Calculated properties

compound & space group & system & functional & remark & result \\
\hline
NbMoCSi & R3m & - & r2SCAN & - & density of states within about 0.2 eV of the Fermi level 0.821 states/eV per atom; mean Fermi velocity 3.649 10⁵ m/s \\
K$_{2}$Mg$_{3}$Ga$_{3}$ & R3m & - & r2SCAN & - & density of states within about 0.2 eV of the Fermi level 0.278 states/eV per atom \\
Li$_{2}$CdSnGa$_{2}$ & R3m & - & PBEsol & - & density of states within about 0.2 eV of the Fermi level 0.355 states/eV per atom \\
HgGeS$_{2}$ & P$\bar{6}$m2 & - & vdW-DF & doubtful: the cell's symmetry or starting geometry may have kept it from a lower structure & density of states within about 0.2 eV of the Fermi level 0.443 states/eV per atom \\
TiTaCo$_{3}$Al$_{3}$ & Pmm2 & at 6 GPa & PBE & - & density of states within about 0.2 eV of the Fermi level 0.871 states/eV per atom \\
InCuO & Cmme & at 6 GPa & PBEsol & - & density of states within about 0.2 eV of the Fermi level 0.139 states/eV per atom \\
strontium zirconium selenide (SrZrSe$_{3}$) & P6$_{3}$/mmc & at 2 GPa & TPSS & doubtful & density of states within about 0.2 eV of the Fermi level 0.222 states/eV per atom \\
HfWO$_{4}$ & Cmmm & on the lattice of HfVO4 & LAK & - & density of states within about 0.2 eV of the Fermi level 0.695 states/eV per atom \\
2H-calcium digermanide & - & +3% biaxial strain in the (0001) plane & PBE & - & density of states within about 0.2 eV of the Fermi level 0.134 states/eV per atom; energy relative to the unstrained cell 13.76 meV/atom; mean in-plane stress, positive in tension 2.897 GPa \\
WMo$_{6}$ & Fmmm & +1.5% biaxial strain in the (001) plane & PBEsol & - & density of states within about 0.2 eV of the Fermi level 0.570 states/eV per atom; energy relative to the unstrained cell 9.349 meV/atom; mean in-plane stress, positive in tension 6.604 GPa \\
TiMoSi$_{4}$ & Amm2 & - & rev-vdW-DF2 & - & density of states within about 0.2 eV of the Fermi level 0.582 states/eV per atom \\
δ′-NbN & P63/mmc & - & revPBE & - & density of states within about 0.2 eV of the Fermi level 0.205 states/eV per atom; mean Fermi velocity 4.495 10⁵ m/s \\